Computed values

According to r²SCAN-D4//ωB97X-D3(BJ), the gas-phase reaction Si(CH3)3(N(CH3)2) + cyclo[OSiH2OSiH2OSiH2OSiH2] → Si(CH3)3(OSiH2OSiH2OSiH2OSiH2N(CH3)2) (second reactant: a molecular model of a siloxane ring of four Si; surface modeled: silica) (remark: not checked against measurements) has an activation enthalpy at 298 K (from separated reactants, singlet path) of 95.9 kJ/mol.
At the CCSD(T)//ωB97X-D3(BJ) level, the gas-phase addition MoOCl4 + HI → Mo(OH)Cl4I (remark: not checked against measurements; its basis overbinds saddles with such heavy atoms, so the barrier is probably too low) shows an activation enthalpy at 298 K (from separated reactants, singlet path) of 108.6 kJ/mol.
At the PW6B95-D3(BJ)//ωB97X-D3(BJ) level, the gas-phase reaction CH3CH2SH + SiCl(OSiH3)3 → HCl + Si(OSiH3)3(SCH2CH3) (second reactant: a molecular model of a chloride; surface modeled: silica) (remark: not checked against measurements) shows an activation enthalpy at 298 K (from separated reactants, singlet path) of 92.3 kJ/mol.
According to RPBE//PBE0-D3(BJ), the gas-phase reaction Sc(MeCp)3 → Sc(cyclo[C(CH2)CHCHCHCH])(MeCp) + MeCpH (MeCpH: 1-methylcyclopentadiene) (remark: the same calculation in ωB97M-V missed its lab check on main-group barriers; a bond opens before this saddle, over an unknown barrier) has an activation enthalpy at 298 K (one step) of 147.7 kJ/mol.
At the RPBE//PBE0-D3(BJ) level, the gas-phase reaction Ta((CH3)3CN)(N(CH3)2)3 → Ta((CH3)3CN)(CH3NCH2)(N(CH3)2) + HN(CH3)2 (remark: the same calculation in ωB97M-V missed its lab check on main-group barriers; the saddle lies below the separated products) shows an activation enthalpy at 298 K (one step) of 145.9 kJ/mol.
At the r²SCAN+rVV10//PBE0-D3(BJ) level, the gas-phase reaction AlH2(Me-amd) → AlH(CH3NC(CH2)NCH3) + H2 (Me-amd: N,N'-dimethylacetamidinate) (remark: the same calculation in ωB97M-V missed its lab check on main-group barriers) shows an activation enthalpy at 298 K (one step) of 193.6 kJ/mol.
At the CCSD(T)//ωB97X-D3(BJ) level, the gas-phase reaction WO$_2$Cl$_2$ + HCOOH → WO$_2$(HCOO)Cl + HCl (remark: the same calculation in ωB97M-V missed its lab check on activation energies; a lower saddle may exist; its basis overbinds saddles with such heavy atoms, so the barrier is probably too low) shows an activation enthalpy at 298 K (from separated reactants, singlet path) of 25.3 kJ/mol.
According to ωB97M-V//ωB97X-D3(BJ), the gas-phase addition pathway from Nb((CH$_3$)$_3$CN)(N(CH$_3$)$_2$)3 + SiH$_4$ to Nb((CH$_3$)$_3$CNH)(N(CH$_3$)$_2$)3(SiH$_3$) (remark: not checked against measurements) has an activation enthalpy at 298 K (from separated reactants, singlet path) of 132.3 kJ/mol.
At the ωB97M-V//PBE0-D3(BJ) level, the gas-phase reaction VO(OiPr)3 + H2O → VO(OH)(OiPr)2 + iPrOH (remark: not checked against measurements; the barrier from the reactants' complex may be much higher) shows an activation enthalpy at 298 K (one step, from separated reactants) of 47.8 kJ/mol, a Gibbs energy of activation at 298 K and 1 bar (one step, from separated reactants) of 90 kJ/mol, a Gibbs energy of activation at 500 K and 1 bar (one step, from separated reactants) of 120 kJ/mol and a Gibbs energy of activation at 700 K and 1 bar (one step, from separated reactants) of 149 kJ/mol.
At the r²SCAN-D4//PBE0-D3(BJ) level, the gas-phase reaction Ge(iPr-amd)2 + H2O → Ge(OH)(iPr-amd) + HiPr-amd (iPr-amd: N,N'-diisopropylacetamidinato) (remark: not checked against measurements; the reactants first form a complex; the barrier from the reactants' complex may be much higher) shows an activation enthalpy at 298 K (one step, from separated reactants) of -14.7 kJ/mol.
At the r²SCAN-D4//PBE0-D3(BJ) level, the gas-phase reaction AlH3 + NH3 → AlH2(NH2) + H2 (remark: not checked against measurements; the barrier from the reactants' complex may be much higher) shows an activation enthalpy at 298 K (one step, from separated reactants) of -20.4 kJ/mol.
According to CCSD(T)//PBE0-D3(BJ), the gas-phase reaction SiI4 + HF → SiFI3 + HI (remark: not checked against measurements; the barrier from the reactants' complex may be much higher) has an activation enthalpy at 298 K (one step, from separated reactants) of 132.3 kJ/mol.